PBE+D3(BJ) gives a neutral sulfur vacancy defect (VS) (site 1 of 4) in W2MoS4Se2 (space group Cm) (periodic cell with 27 atoms) an average outward displacement of the defect's nearest neighbors of -0.034 Å and a largest atomic shift in the host crystal of 0.083 Å. PET-MAD-S 1.6 (machine-learned potential) gives GaP an isotropic aggregate V_P of 5.903 km s⁻¹, a polycrystalline transverse sound velocity of 3.465 km s⁻¹ and a Debye temperature (elastic) of 419.8 K. Experimentally, it has a longitudinal speed of sound of 6.32 km/s (298 K), a transverse speed of sound of 3.75 km/s and a Debye temperature of 446 K (300 K).